amorphous GaZnO_x (Ga/Zn = 1/1), O atom (bonded to 1 Ga and 2 Zn; 3.21 Å from the defect) at interstitial H (charge -1; as H on metal; nearest metals Zn at 1.7 Å, Zn at 1.9 Å, Ga at 2.4 Å, Ga at 3.2 Å and Zn at 3.3 Å) / r2SCAN (remark: such values missed their lab check; a learned potential made the glass; usually not the lowest form at this charge) / C_Q(¹⁷O) 5.01 MHz / quadrupolar asymmetry 0.12
amorphous In-Ga-Zn oxide (In:Ga:Zn = 1:1:2), O atom (bonded to 3 In at 2.06 to 2.13 Å), defect-free, quenched sample 1 / HSE06 on r2SCAN geometries (remark: such values missed their lab check; a learned potential made the glass) / C_Q(¹⁷O) 4.46 MHz
amorphous InGaZnO4, O atom (bonded to 3 In and 2 Ga at 1.92 to 2.54 Å), defect-free, quenched sample 2 / r2SCAN with semicore states (remark: such values missed their lab check; a learned potential made the glass; the sign means little, as η is near 1) / C_Q(¹⁷O) 2.48 MHz
amorphous indium gallium zinc oxide with an atomic ratio of In:Ga:Zn = 2:3:1, O atom (bonded to 2 Ga and 1 Zn; 2.80 Å from the defect) at an O vacancy holding one H (charge -1; as H on metal; the missing O was bonded to 1 In and 2 Ga; nearest metals Ga at 2.0 Å, In at 2.1 Å, Ga at 2.2 Å, Ga at 2.6 Å and Ga at 3.4 Å) / LAK on r2SCAN geometries (remark: such values missed their lab check; a learned potential made the glass; it may ionize in a larger cell; metals trap two of the electrons, and in HSE06 such forms are almost never as stable as charge +1) / C_Q(¹⁷O) 4.95 MHz
amorphous indium gallium zinc oxide with an atomic ratio of In:Ga:Zn = 3:1:2, O atom (bonded to 3 In and 1 Zn; 3.83 Å from the defect) at interstitial H (charge -1; as H on metal; nearest metals Ga at 1.7 Å, In at 1.9 Å, Zn at 2.2 Å, Ga at 3.0 Å and In at 3.4 Å) / LAK on r2SCAN geometries (remark: such values missed their lab check; a learned potential made the glass; the structure isn't a minimum in HSE06; usually not the lowest form at this charge) / C_Q(¹⁷O) 1.85 MHz
amorphous indium gallium zinc oxide with an atomic ratio of In:Ga:Zn = 5:1:6, O atom (bonded to 2 In and 2 Zn at 1.98 to 2.27 Å), defect-free, melt-quenched sample 4 / HSE06 on r2SCAN geometries (remark: such values missed their lab check; a learned potential made the glass) / C_Q(¹⁷O) 2.64 MHz
amorphous indium gallium zinc oxide with an atomic ratio of In:Ga:Zn = 1:3:6, O atom (bonded to 4 Zn; 3.03 Å from the defect) at an O vacancy holding two H (charge +2; as one H on metal and a hydroxyl; the missing O was bonded to 1 Ga and 3 Zn; nearest metals Ga at 1.7 Å, Zn at 2.0 Å, Zn at 2.1 Å, Zn at 2.4 Å and Ga at 3.3 Å) / r2SCAN (remark: such values missed their lab check; a learned potential made the glass; includes a lasting rearrangement of the glass) / C_Q(¹⁷O) -2.93 MHz / quadrupolar asymmetry 0.52
In₂O₃ (amorphous), O atom (bonded to 3 In; to 4 In without the defect; 3.65 Å from the defect) at an O vacancy (charge 0; the missing O was bonded to 3 In; nearest metals In at 1.5 Å, In at 2.0 Å, In at 2.3 Å, In at 3.4 Å and In at 3.6 Å) / LAK on r2SCAN geometries (remark: such values missed their lab check; a learned potential made the glass; it may ionize in a larger cell) / C_Q(¹⁷O) 3.63 MHz
amorphous In-Ga-Zn oxide (In:Ga:Zn = 1:4:1), O atom (bonded to 1 In and 2 Ga at 1.81 to 2.22 Å), defect-free, quenched sample 2 / r2SCAN (remark: such values missed their lab check; a learned potential made the glass) / C_Q(¹⁷O) 4.54 MHz / quadrupolar asymmetry 0.83
amorphous InGaO_x (In/Ga = 2/1), O atom (bonded to 1 In and 2 Ga; 2.91 Å from the defect) at interstitial H (charge -1; as a hydroxyl; nearest metals Ga at 2.4 Å, In at 2.7 Å, In at 2.8 Å, In at 2.8 Å and In at 3.2 Å) / HSE06 on r2SCAN geometries (remark: such values missed their lab check; a learned potential made the glass; it may ionize in a larger cell; metals trap two of the electrons, and in HSE06 such forms are almost never as stable as charge +1) / C_Q(¹⁷O) 5.47 MHz
amorphous indium gallium zinc oxide with an atomic ratio of In:Ga:Zn = 2:1:1, O atom (of a hydroxyl; neighbours In at 2.16 Å (which has 5 O), In at 2.22 Å (6 O); H at 0.980 Å; 0.98 Å from the defect) at interstitial H (charge +1; as a hydroxyl; nearest metals Zn at 2.5 Å, In at 2.6 Å, In at 2.7 Å, In at 2.9 Å and In at 3.2 Å) / LAK on r2SCAN geometries (remark: such values missed their lab check; a learned potential made the glass) / C_Q(¹⁷O) -5.73 MHz / quadrupolar asymmetry 0.31
amorphous indium gallium zinc oxide with an atomic ratio of In:Ga:Zn = 4:2:3, O atom (bonded to 2 In, 1 Ga and 1 Zn; 2.23 Å from the defect) at an O vacancy holding two H (charge +2; as one H on metal and a hydroxyl; the missing O was bonded to 2 In and 2 Ga; nearest metals Ga at 1.8 Å, Ga at 2.2 Å, In at 2.4 Å, In at 2.5 Å and Zn at 3.5 Å) / LAK on r2SCAN geometries (remark: such values missed their lab check; a learned potential made the glass; the sign means little, as η is near 1) / C_Q(¹⁷O) -2.88 MHz
amorphous indium gallium zinc oxide with an atomic ratio of In:Ga:Zn = 2:1:2, O atom (bonded to 1 Ga and 2 Zn at 1.78 to 1.96 Å), defect-free, melt-quenched sample 2 / r2SCAN (remark: such values missed their lab check; a learned potential made the glass) / C_Q(¹⁷O) 5.28 MHz / quadrupolar asymmetry 0.75
Ga₂O₃ (amorphous), O atom (bonded to 3 Ga; 2.70 Å from the defect) at interstitial H (charge -1; as H on metal; nearest metals Ga at 1.6 Å, Ga at 1.9 Å, Ga at 2.8 Å, Ga at 2.9 Å and Ga at 2.9 Å) / LAK on r2SCAN geometries (remark: such values missed their lab check; a learned potential made the glass; usually not the lowest form at this charge) / C_Q(¹⁷O) 3.76 MHz
amorphous indium gallium zinc oxide with an atomic ratio of In:Ga:Zn = 2:2:1, O atom (bonded to 1 In, 1 Ga and 2 Zn; to 1 Ga and 2 Zn without the defect; 3.34 Å from the defect) at interstitial H (charge -1; as a hydroxyl; nearest metals Zn at 2.2 Å, In at 2.5 Å, In at 2.6 Å, Ga at 2.7 Å and Zn at 2.7 Å) / HSE06 on r2SCAN geometries (remark: such values missed their lab check; a learned potential made the glass; metals trap two of the electrons, and in HSE06 such forms are almost never as stable as charge +1; includes a lasting rearrangement of the glass) / C_Q(¹⁷O) 3.70 MHz
amorphous In-Ga-Zn oxide (In:Ga:Zn = 1:1:4), O atom (bonded to 1 In, 1 Ga and 1 Zn; 3.04 Å from the defect) at an O vacancy (charge 0; the missing O was bonded to 1 In, 1 Ga and 1 Zn; nearest metals In at 1.1 Å, Zn at 1.8 Å, Ga at 2.9 Å, Zn at 3.1 Å and Zn at 3.3 Å) / HSE06 on r2SCAN geometries (remark: such values missed their lab check; a learned potential made the glass) / C_Q(¹⁷O) 4.26 MHz
amorphous indium gallium zinc oxide with an atomic ratio of In:Ga:Zn = 1:2:1, O atom (bonded to 1 In and 2 Ga; 2.92 Å from the defect) at an O vacancy (charge +2; the missing O was bonded to 1 In and 2 Ga; nearest metals Ga at 2.1 Å, In at 2.4 Å, Ga at 2.5 Å, Ga at 3.2 Å and Ga at 3.4 Å) / LAK on r2SCAN geometries (remark: such values missed their lab check; a learned potential made the glass) / C_Q(¹⁷O) 4.80 MHz
amorphous InGaO_x (In/Ga = 1/1), O atom (bonded to 2 In and 1 Ga; to 3 In and 1 Ga without the defect; 1.67 Å from the defect) at an O vacancy (charge +2; the missing O was bonded to 3 In; nearest metals In at 1.9 Å, In at 2.3 Å, In at 2.4 Å, In at 3.1 Å and Ga at 3.2 Å) / LAK on r2SCAN geometries (remark: such values missed their lab check; a learned potential made the glass; the sign means little, as η is near 1) / C_Q(¹⁷O) -4.23 MHz
amorphous indium gallium zinc oxide with an atomic ratio of In:Ga:Zn = 3:2:1, O atom (bonded to 2 In and 2 Ga at 1.86 to 2.51 Å), defect-free, melt-quenched sample 1 / LAK on r2SCAN geometries (remark: such values missed their lab check; a learned potential made the glass) / C_Q(¹⁷O) 3.51 MHz